First-principles data

At the DFT-r2SCAN level, Ti3ZrC4 (P-6m2) (fixed Hf3ZrC4 cell) shows a mean distance to the nearest neighbour of 2.278 Å and a mean distance from the Ti site to its 6 nearest neighbours of 2.289 Å. At the DFT-PBEsol level, Cd3Hg3S2Se4 (P-3m1) (fixed Cd3Sn3S2Se4 cell) shows a mean distance to the nearest neighbour of 2.848 Å and a mean distance from the Hg site to its 6 nearest neighbours of 2.893 Å. At the DFT-r2SCAN level, Sr2PtNi3 (R-3m) (on the lattice of Sr2PtPd3) shows a mean distance to the nearest neighbour of 2.925 Å and a mean distance from the Ni site to its 6 nearest neighbours of 2.774 Å. According to DFT-r2SCAN, NbMoSi2 (Imm2) (on the lattice of NbMoAs2) has a mean distance to the nearest neighbour of 2.552 Å and a mean distance from the Si site to its 6 nearest neighbours of 2.591 Å. According to DFT-HSE06, Ba4Hf3O10 (I4/mmm) (shear strain of +2.25% between the [100] and [001] directions) has a mean distance to the nearest neighbour of 2.247 Å, a shortest distance from O to its first shell of neighbours of 2.072 Å and a longest distance from O to its first shell of neighbours of 2.114 Å. At the DFT-r2SCAN level, Ti2CSi MAX phase (+1.5% (0001) biaxial strain, out-of-plane dimension fixed) shows a mean distance to the nearest neighbour of 2.276 Å, a shortest distance from Si to its first shell of neighbours of 2.703 Å and a longest distance from Si to its first shell of neighbours of 2.703 Å. According to DFT-r2SCAN, HfAl2Mn3 (P4/mmm) (+1.8% shear strain between [100] and [001]) has a mean distance to the nearest neighbour of 2.660 Å, a shortest distance from Hf to its first shell of neighbours of 2.845 Å and a longest distance from Hf to its first shell of neighbours of 3.288 Å. At the DFT-r2SCAN level, Ti4AuC2S (P-6m2) (fixed V4AuC2S cell) shows a mean distance to the nearest neighbour of 2.192 Å and a mean distance from the Ti site to its 3 nearest neighbours of 2.079 Å.